DFT results

When a-IGZO (Zn:Ga:In = 68:20:12) is calculated with DFT (r2SCAN) (remark: a learned potential made the glass), the total dielectric constant (electronic + ionic) is 12.7.
When amorphous silicon calcium phosphorus oxide (Ca/(Si+Ca+P) = 0.18, P/(Si+Ca+P) = 0.13) is calculated with DFT (r2SCAN) (remark: a learned potential made the glass), the total dielectric constant (electronic + ionic) is 5.37.
We ran DFT (r2SCAN) on amorphous tantalum barium gallium germanium oxide (Ba/(Ta+Ba+Ga+Ge) = 0.19, Ga/(Ta+Ba+Ga+Ge) = 0.17, Ge/(Ta+Ba+Ga+Ge) = 0.12) (remark: a learned potential made the glass) and found that its total dielectric constant (electronic + ionic) is 14.8.
We ran DFT (r2SCAN) on amorphous Si55Al33B12 oxide (remark: a learned potential made the glass) and found that its total dielectric constant (electronic + ionic) is 5.09.
We ran DFT (r2SCAN) on amorphous Sn68Ga21Zn11 oxide (remark: a learned potential made the glass) and found that its total dielectric constant (electronic + ionic) is 14.7.
We ran DFT (r2SCAN) on a-Si-C-O (16 at.% C and 5 at.% O, balance Si, 2.169 g/cc) (remark: a learned potential made the glass) and found that its total dielectric constant (electronic + ionic) is 14.2.
When amorphous hafnium aluminum tantalum zirconium oxide (Al/(Hf+Al+Ta+Zr) = 0.3, Ta/(Hf+Al+Ta+Zr) = 0.22, Zr/(Hf+Al+Ta+Zr) = 0.13) is calculated with DFT (r2SCAN) (remark: a learned potential made the glass), the total dielectric constant (electronic + ionic) is 16.5.
We ran DFT (r2SCAN) on a-Ge-Se-S-Si (30 at.% Se, 21 at.% S and 17 at.% Si, balance Ge) (remark: a learned potential made the glass) and found that its total dielectric constant (electronic + ionic) is 12.2.
When amorphous silicon lanthanum zinc oxide (La/(Si+La+Zn) = 0.36, Zn/(Si+La+Zn) = 0.06) is calculated with DFT (r2SCAN) (remark: a learned potential made the glass), the total dielectric constant (electronic + ionic) is 11.4.
When a-Se-Ge-In (23 at.% Ge and 6 at.% In, balance Se) is calculated with DFT (r2SCAN) (remark: a learned potential made the glass), the total dielectric constant (electronic + ionic) is 9.38.
When amorphous Ge37Se50Te13 is calculated with DFT (r2SCAN) (remark: a learned potential made the glass), the total dielectric constant (electronic + ionic) is 12.7.
When a-SiAlON (36.2 at.% Si, 5.9 at.% Al, 11 at.% O and 46.9 at.% N) is calculated with DFT (r2SCAN) (remark: a learned potential made the glass), the total dielectric constant (electronic + ionic) is 8.16.
When amorphous silicon boron germanium oxide (B/(Si+B+Ge) = 0.35, Ge/(Si+B+Ge) = 0.18) is calculated with DFT (r2SCAN) (remark: a learned potential made the glass), the total dielectric constant (electronic + ionic) is 3.90.
When a-Zr-Ge-Hf-O (cation ratio Zr:Ge:Hf = 38:35:27) is calculated with DFT (r2SCAN) (remark: a learned potential made the glass), the total dielectric constant (electronic + ionic) is 15.8.
When a-Si-Se-Ge-Ag (37 at.% Se, 21 at.% Ge and 5 at.% Ag, balance Si) is calculated with DFT (r2SCAN) (remark: a learned potential made the glass), the total dielectric constant (electronic + ionic) is 15.6.
We ran DFT (r2SCAN) on amorphous Ta77Al23 oxide (remark: a learned potential made the glass) and found that its total dielectric constant (electronic + ionic) is 15.5.